HSE06 hybrid DFT predicts that Cd2AlNO2 [Cmc21] has an E_form of -1.3 eV atom⁻¹. DFT (PBEsol) predicts that Na2NiBr5 [I4mm] has an E_form of -1.0 eV atom⁻¹. DFT (PBEsol) gives BaCu2O2 [I41/amd] an E_form of -1.4 eV atom⁻¹. r2SCAN meta-GGA gives HgInPTe [R3m] an E_form of -0.2 eV atom⁻¹.